Calculated properties

According to RPBE, the Al adatom on fcc Al(111) (in a larger cell of 150 sites, ideal cut) (remark: the same calculation in r2SCAN missed its lab check) has a migration energy of 0.04 eV.
At the r²SCAN level, the Ga–vacancy pair moving on the Mo sublattice in Mo (path: the lowest for long-range travel) shows a migration energy of 1.58 eV.
At the RPBE on r2SCAN geometries level, Ta diffusing by the vacancy mechanism in AlRu (Pm-3m, no. 221) (Al-site substitutional–vacancy pair, vacancy also on the Al site) (remark: not checked against measurements; activation energies built on it missed their lab check) shows a 3D migration barrier of 3.74 eV and an E_saddle,max (solute hops) − E_min (solute–vacancy pair) of 3.74 eV.
At the r²SCAN level, Pt migration by the vacancy mechanism in TiSi2 (Fddd) (on Si's site, paired with a vacancy of Si, axes a < b < c) (remark: not checked against measurements; an upper bound; activation energies built on it missed their lab check) shows an activation energy for migration in the [1-10] direction of 1.27 eV, an upper bound on the 3D migration barrier of 1.34 eV and an E_saddle,max (solute hops) − E_min (solute–vacancy pair) of 0.85 eV.
At the RPBE level, diffusion of the W self-interstitial along the (112)[1-10] symmetric tilt grain boundary in C11b WSi2 (remark: not checked against measurements; a path might leave an antisite behind; may depend on the cell's width) shows an energy barrier to migration along [11-1] of 2.59 eV, a lowest-direction migration energy relative to bulk of 0.51 eV and a migration barrier in the easiest direction minus the bulk's, plus the segregation energy of -5.60 eV.
According to HSE, diffusion of the interstitial H along the Σ13 (510)[001] symmetric tilt grain boundary in diamond-cubic Si (with charge 0) (remark: not checked against measurements) has an energy barrier to migration along [001] of 0.67 eV, an energy barrier to migration along [1-50] of 0.63 eV, a lowest-direction migration energy relative to bulk of 0.24 eV and a migration barrier in the easiest direction minus the bulk's, plus the segregation energy of -0.53 eV.
According to r²SCAN, the Al self-interstitial in AlMo3 (Pm-3n, no. 223) (remark: this method missed its lab check on diffusion in compounds) has a migration energy of 0.17 eV and an activation enthalpy of diffusion, ΔH_f + ΔH_m, at stoichiometry and 300 °C of 7.33 eV.
At the GGA-PBEsol level, Rh–Si vacancy pair in RhSi (P213, no. 198) (remark: the same calculation in r2SCAN missed its lab check on diffusion in compounds; a lower path may exist) shows a migration energy of 1.30 eV, an activation enthalpy of diffusion, ΔH_f + ΔH_m, at stoichiometry and 300 °C of 3.75 eV and a diffusion barrier with the lowest metastable state along the pathway as the energy zero of 1.30 eV.